compound	symmetry	system	method	remark	result
TiCl2	R3m	sheet, 3 layers	LDA	-	hole mass (harmonic mean over directions) 0.614 m_e
Ca₃Y₃As₂PS₃	Cm	-	r²SCAN+rVV10	-	hole mass (harmonic mean over directions) 0.422 m_e; energy of mixing from CaYAsS and CaYPS in the R3m structure 1.003 meV/atom
MgBeHg₆S₈	F4̄3m	-	HSE06	-	hole mass (harmonic mean over directions) 0.373 m_e; energy of mixing from BeHg3S4 and MgHg3S4 in the P-43m structure 16.73 meV/atom
9R perovskite BaSiO₃	-	-	TASK	-	hole mass (harmonic mean over directions) 1.988 m_e
Cs₂K₃NaI₆	Cm	-	PBEsol	-	hole mass (harmonic mean over directions) 1.109 m_e; energy of mixing from CsK2I3 and CsNa2I3 in the P-3m1 structure 4.690 meV/atom
HfSeH₂	R3̄m	nanosheet, 1L	TASK	-	hole mass (harmonic mean over directions) 0.434 m_e
SrScAgTe2Se	Cmc21	-	r²SCAN+rVV10	-	hole mass (harmonic mean over directions) 0.351 m_e
SrSn₂Se₃	Pmc2₁	-	r2SCAN	-	hole mass (harmonic mean over directions) 0.321 m_e
CsH2PO4	Fdd2	-	vdW-DF2	doubtful	hole mass (harmonic mean over directions) 5.186 m_e
Cu2MoSe4	I-42m	-	LDA	-	hole mass (harmonic mean over directions) 0.691 m_e
Ca₄AlGa₃As₄O₄	Cm	-	r²SCAN+D3(BJ)	-	hole mass (harmonic mean over directions) 0.247 m_e
HgAl₄Sb₄Te	Cm	-	PBEsol	-	hole mass (harmonic mean over directions) 0.171 m_e
CuBiO₂	C2/m	-	r2SCAN	doubtful	hole mass (harmonic mean over directions) 2.097 m_e
YScCuS₂Te₂O₁₄	P1	-	r2SCAN	doubtful	hole mass (harmonic mean over directions) 7.527 m_e
InAl₃P₃As	Pm	-	r2SCAN	-	hole mass (harmonic mean over directions) 0.399 m_e; shear modulus (Hill average) 44.29 GPa; Young's modulus (Hill average) 112.4 GPa; Poisson's ratio (Hill average) 0.269; Vickers hardness (empirical estimate) 6.687 GPa; longitudinal speed of sound in a polycrystal 6.430 km/s
Li₄Nb₄S₇O	Cm	-	PBEsol	-	hole mass (harmonic mean over directions) 0.694 m_e; energy of mixing from LiNbO2 and LiNbS2 in the P63/mmc structure 54.53 meV/atom
Mg₂Al₂S₂Se₃	P3̄m1	-	LDA (VWN)	-	hole mass (harmonic mean over directions) 0.524 m_e
Mg₄HgPbSe₄Te₂	Cm	-	EV93	doubtful	hole mass (harmonic mean over directions) 1.189 m_e
Ba₅SrS₄O₂	C2/m	-	PBEsol	-	hole mass (harmonic mean over directions) 0.637 m_e
RbLiGeF6	P312	-	PBEsol	doubtful	hole mass (harmonic mean over directions) 8.249 m_e
BiSb₃Te₆	Pm	nanosheet, 1L	r²SCAN+D3(BJ)	-	hole mass (harmonic mean over directions) 0.501 m_e
Bi₂SSe₂	R3m	-	rVV10	-	hole mass (harmonic mean over directions) 0.331 m_e
Th2S2SeH2	R-3m	-	rVV10	doubtful	hole mass (harmonic mean over directions) 1.863 m_e
SrCaZr₂O₆	Pmn2₁	-	BLYP	doubtful	hole mass (harmonic mean over directions) 3.979 m_e
Cs₂AuBr₇	I4/mmm	-	BLYP	doubtful	hole mass (harmonic mean over directions) 0.982 m_e
Rb5CuBi2	R-3m	-	r2SCAN	doubtful	hole mass (harmonic mean over directions) 1.253 m_e
Ga₇N₃As₄	R3	-	r2SCAN	doubtful	hole mass (harmonic mean over directions) 0.917 m_e
CsKNaUCl6	F-43m	-	PBEsol	doubtful	hole mass (harmonic mean over directions) 8.223 m_e
VMoF₆	R3̄	-	r²SCAN+rVV10	doubtful	hole mass (harmonic mean over directions) 4.243 m_e
Li2YLuS4	I-4m2	-	MS0	-	hole mass (harmonic mean over directions) 0.613 m_e; energy of mixing from LiLuS2 and LiYS2 in the I41/amd structure 2.904 meV/atom
SnSiS₂Se₂	P1	-	BEEF-vdW	-	hole mass (harmonic mean over directions) 0.581 m_e
MgBi2Te4	R-3m	sheet, 2 layers	r²SCAN+rVV10	-	hole mass (harmonic mean over directions) 1.515 m_e